isolated Na adatom on W(110)
functional: r²SCAN+rVV10
shortest distance to an W atom at the most stable adsorption site: 3.20 Å
height above the topmost atom of the clean surface at the most stable adsorption site: 2.78 Å
QTAIM (Bader) charge at the minimum-energy site: 0.83 e
adatom spin moment magnitude (Hirshfeld) at the preferred adsorption site: 0.00 μ_B

clean β-Si₃N₄(0001) surface, surface N atom (bonded to 3 Si; 0.4 Å below the adsorbate-free surface's top heavy atom; N-Si 1.72 to 1.90 Å; one of 2 alike) beside reacted SF6 (split into F2S (on N) and 4 × F (on Si)), coverage 0.67 per nm²
functional: PBEsol ΔSCF on r²SCAN+rVV10 geometries
remark: its lab check passed, but had no case like this; the surface is metastable, as it has a lower form; other products may be lower
BE(N 1s) relative to E_vac of the surface prior to adsorption (single-line experimental calibration): 402.60 eV
N 1s core-level shift with respect to the substrate line: -0.21 eV

polar Pca2₁ ZrO₂ with cation-site fractions of 6.25% Zn and 6.25% Mo, stress-free, one quasi-random Zr28Zn2Mo2O64 cell
functional: r²SCAN+rVV10
effective coordination number around Zn: 5.5
average length of bonds to Zn: 2.120 Å
effective coordination number around Zr: 6.6
average length of bonds to Zr: 2.138 Å
effective coordination number around Mo: 6.0
average length of bonds to Mo: 1.952 Å

wurtzite AlN (space group P63mc), Zn on Al's site, charge +1, spin 1, about Cs symmetry, nucleus: Al with 4 N at 1.87 to 1.91 Å, 1.91 Å from the atom with the most spin, mean of 3 alike
functional: DD-PBE0 on HSE06 geometries
remark: the isotropic part lacks core polarization
²⁷Al isotropic hyperfine coupling constant: -11.4 MHz
axial part b of the aluminum-27 hyperfine interaction (A∥ = A_iso + 2b): 0.60 MHz

GaN(0001) with three quarters of the topmost Ga atoms bearing OH and the remaining quarter bearing H₂O, reaction O-H* + SiH3(NiPr2) → O-SiH3* + HNiPr2 (first ligand exchange), 1.05 nm² cell
functional: HSE06-D3(BJ)//r²SCAN+rVV10
remark: not checked against measurements; the polar slab has an unscreened field
adsorption energy before reaction (negative if bound): -0.58 eV
overall reaction energy at the best site found, separated reactants to separated products: -0.79 eV

a-HfSiO₄, reaction Si-O + H2S → Si-SH + H-O of one molecule with one Si-O bond, at one 1.65 Å bond picked as typical, with the attacked Si bonded to 4 O, and the leaving O to 1 Si and 2 Hf at angles of 95° and 127° to the bond
functional: r²SCAN+rVV10
remark: this method missed its lab check on reaction energies; a learned potential made the glass; other bonds change too; the search is unsure in glasses with a metal; the molecule splits at another bond first
product-state energy with the free molecule plus empty glass as the zero of energy (negative = more stable): 1.75 eV

decomposition of adsorbed Ir(C₂H₄)₂ to adsorbed Ir(C₂H₄) and adsorbed C₂H₄ on the Ir(100) surface
functional: rev-vdW-DF2
remark: this method missed its lab check; a bond is so stretched that an adsorbate may be little more than its pieces
activation barrier relative to the adsorbed reactant: 0.19 eV

(001) SnF₄, reaction Sn* + 4 F* + NMe3(g) → Sn vacancy + SnF4(NMe3)(g) at a top Sn atom (originally bonded to 6 F), 1.65 nm² cell
functional: rev-vdW-DF2//r²SCAN+rVV10
remark: not checked against measurements
energy of the overall reaction per atom removed: 1.85 eV

amorphous InGaZnO_x (In/Ga/Zn molar ratio 5/1/6), O atom (of a hydroxyl; neighbours Zn at 2.01 Å (which has 4 O), Zn at 2.08 Å (4 O), Zn at 2.14 Å (5 O); H at 0.974 Å; 0.97 Å from the defect) at interstitial H (charge +1; as a hydroxyl; nearest metals Zn at 2.5 Å, Zn at 2.5 Å, Zn at 2.5 Å, Zn at 2.6 Å and Zn at 2.8 Å)
functional: r2SCAN
remark: not checked against measurements; a learned potential made the glass; includes a lasting rearrangement of the glass; without the cell's charged background, about 0.2 eV higher per unit of positive charge; with the core hole its sign may differ
O 1s binding energy shift in the initial-state approximation, relative to the O mean in the pristine film: 1.05 eV
initial-state contribution to the O 1s binding energy shift, referenced to the same atom with no defect present: 1.18 eV

reaction Hf(CH3O)(MeCp)2(CH3)* → Hf(cyclo[C(CH2)CHCHCHCH])(CH3O)(MeCp)(CH3)* + H* on Hf/N-terminated HfN(100)
functional: rev-vdW-DF2
remark: this method missed its lab check
activation barrier relative to the adsorbed reactant: 1.14 eV
apparent activation barrier, referenced to the gas-phase reactant: -1.13 eV

wurtzite ZnO (space group P63mc), Mg on Zn's site next to a vacancy of O, net spin 1 μB at charge +1 and 0 μB at charge 0
functional: DD-r²SCAN
remark: one charge is never the lowest (negative U); the pair isn't bound at some charges; such barriers missed their lab check, and real ones can be far lower
electron capture barrier from Marcus theory (initial charge state +1): 0.00 eV
classical h⁺ capture barrier (CCD curve crossing, q_initial = 0): 0.23 eV
Marcus-theory energy barrier to hole capture, initial charge 0: 0.16 eV

hydroxylated α-Al₂O₃ substrate, (0001) face, bridging OH site density 15.3 nm⁻², reaction O-H* + SbCl3 → O-SbCl2* + HCl (first ligand exchange), 1.37 nm² cell
functional: transition-state theory on ωB97M-V//r²SCAN+rVV10
remark: r2SCAN+rVV10 missed its lab check on barriers; a higher saddle may lie on the way
lg(r/s⁻¹) per free surface site, gas → TS, 1 Torr, 200 °C: 0.6
lg(r/s⁻¹) per free surface site, gas → TS, 1 Torr, 300 °C: 0.7
lg(r/s⁻¹) per free surface site, gas → TS, 1 Torr, 400 °C: 0.8
log10(k/s⁻¹) from the adsorbed state at 100 °C: 0.3
log10(k/s⁻¹) from the adsorbed state at 200 °C: 2.9
log10(k/s⁻¹) from the adsorbed state at 300 °C: 4.7